Compound  Symmetry  Case  Functional  Cleaving energy [J m⁻²]
As1 Sb1 Te3  Pnma  nanosheet, 2 layers  r2SCAN+D3(BJ)  0.39